First-principles data

## Hf6GaN (R-3)
MACE-MPA-0 (machine-learned potential) results
volume per atom: 18.8 Å^3/atom

## CaAl2As2 (R-3m), applied [1-100]–[11-20] shear of +5.4%
HSE results
computed bandgap energy: 0.54 eV